Simulation summary

- PbB2ZrS3O3 (P1, No. 1): DFT-PBEsol (remark: doubtful) harmonic average of the effective mass of holes over crystal directions 1.370 mₑ
- TaRhPb (F-43m, No. 216): DFT-PBEsol harmonic average of the effective mass of holes over crystal directions 0.565 mₑ, polycrystalline shear modulus in the Voigt-Reuss-Hill approximation 59.83 GPa, polycrystalline Young's modulus (Hill) 160.6 GPa, single-crystal elastic constant C11 247.0 GPa, single-crystal elastic constant C12 130.1 GPa
- KAlC2O6 (R-3, No. 148): mBJ (remark: doubtful) harmonic average of the effective mass of holes over crystal directions 7.394 mₑ
- BaSrAuAs (F-43m, No. 216): DFT-r2SCAN harmonic average of the effective mass of holes over crystal directions 0.244 mₑ, polycrystalline shear modulus in the Voigt-Reuss-Hill approximation 23.40 GPa, polycrystalline Young's modulus (Hill) 59.33 GPa, single-crystal elastic constant C11 91.05 GPa, single-crystal elastic constant C12 18.25 GPa
- ordered Hf0.5Zr0.5PtS4 (C2/m, No. 12): DFT-r2SCAN (remark: doubtful) harmonic average of the effective mass of holes over crystal directions 0.890 mₑ
- LuRhF6 (R-3, No. 148): rev-vdW-DF2 (remark: doubtful) harmonic average of the effective mass of holes over crystal directions 4.156 mₑ
- PbSnSTe (P2/m, No. 10): GAM (remark: doubtful) harmonic average of the effective mass of holes over crystal directions 0.096 mₑ
- BaPbBiTaO6 (Cm, No. 8): SCAN+rVV10 harmonic average of the effective mass of holes over crystal directions 0.512 mₑ
- BaMgOS (P6_3mc, No. 186): AK13 harmonic average of the effective mass of holes over crystal directions 3.247 mₑ
- AlGa2NO7 (Cm, No. 8): DFT-PBEsol harmonic average of the effective mass of holes over crystal directions 2.621 mₑ
- KSrHgBi (F-43m, No. 216): DFT (LDA) harmonic average of the effective mass of holes over crystal directions 0.608 mₑ
- LiCaAs (P4/nmm): DFT-r2SCAN (remark: doubtful) harmonic average of the effective mass of holes over crystal directions 2.369 mₑ
- LiGaS2 (I-42d): DFT-HSE06 harmonic average of the effective mass of holes over crystal directions 0.603 mₑ, max. Γ phonon freq. (computed cell) 376.6 cm⁻¹
- ordered Rb0.5K0.5Ba0.5Sr0.5Br3 (R3, No. 146): MS-PBEl (remark: doubtful) harmonic average of the effective mass of holes over crystal directions 8.031 mₑ
- PtSe2I6 (P-1, No. 2): rev-vdW-DF2 (remark: doubtful: the gap is so narrow that the bands may be inverted) harmonic average of the effective mass of holes over crystal directions 0.520 mₑ
- POCl (P4/nmm, No. 129): BLYP+D3 (remark: doubtful) harmonic average of the effective mass of holes over crystal directions 0.901 mₑ